DFT results

Within rev-vdW-DF2, the surface step CpIr(cod)* → CpIr(cyclo[CH2CH2CHCHCH2CHCHCH])* + H* on the Ir(100) surface (cod: 1,5-cyclooctadiene) is found to have a C–H distance in the transition state, breaking bond of 1.42 Å, a ν_imag of the transition state (magnitude, slab frozen) of 746 cm-1, a q_Bader(ads) at the TS of 0.44 e and a ZPVE correction to the forward barrier height of -0.15 eV.

Within rev-vdW-DF2, the elementary step CH3CH(CH3)OH* → CH3C(CH3)OH* + H* on Ru(0001) precovered with 1.9 cyclopentadienyl groups per nm² (1.59 nm² cell) is found to have a C–H distance in the transition state, breaking bond of 1.51 Å, a ν_imag of the transition state (magnitude, slab frozen) of 937 cm-1, a q_Bader(ads) at the TS of -0.18 e and a ZPVE correction to the forward barrier height of -0.18 eV.

CH2CHCHCH2* + O* → CH2CHCHCH* + OH* on Rh(100) was studied in rev-vdW-DF2, where its C–H distance in the transition state, breaking bond equals 1.44 Å, its transition-state H–O distance for the bond being formed equals 1.17 Å, its ν_imag of the transition state (magnitude, slab frozen) equals 1182 cm-1, its q_Bader(ads) at the TS equals -0.83 e and its ZPVE correction to the forward barrier height equals -0.18 eV.